Calculated properties

DFT (PBE) run on ordered Ge0.5Si0.5O2 [P21/c], (001)-oriented surface, d_slab = 7.1 Å finished: conduction band minimum below the vacuum level = 4.1 eV
SevenNet-l3i5 (machine-learned potential) run on ordered Si1.5Ge0.5C [P21] (remark: doubtful: the cell and its end members may not have kept one structure) finished: mixing enthalpy with respect to Cmc21 SiGe and Cmc21 SiC = -152.1 meV/atom
DFT-LDA run on AlB3P2Sb2 [Cmm2], selenium on the phosphorus site, substituted fraction x = 1/8 (remark: doubtful: it includes the strain energy of another functional's geometry) finished: substitution energy E_sub = 1.0 eV
DFT (PBEsol) run on ZrTiPd2Si4 [Pm], neutral silicon vacancy defect (site 2 of 4), 32-atom simulation cell finished: average outward relaxation of the first-neighbor shell around the defect = -0.071 angstrom, greatest distance moved by any host atom = 0.464 angstrom
PET-OMat-S (machine-learned potential) run on Mn2Al5 [P4/mbm], (100) surface, 13.2 Å film finished: surface energy per unit area = 1.6 J/m²
DFT (PBE) run on ordered FeSe0.5Te0.5 [P-6m2], (11-20)-oriented surface, d_slab = 6.0 Å finished: net spin moment = 1.1 μB/atom
DFT (PBE) run on AuCu3-type LaBi3, (111)-oriented surface, d_slab = 11.6 Å finished: average nearest-neighbour interatomic distance = 3.375 angstrom, height difference between the highest and lowest nuclei in the film = 8.757 angstrom, minimum distance between any two atoms = 3.312 angstrom
DFT-LDA run on CdZnPF [P-6m2], selenium on the phosphorus site, substituted fraction x = 1/8 finished: electronic density of states near the Fermi level (within about 0.4 eV) = 0.051 states/eV per atom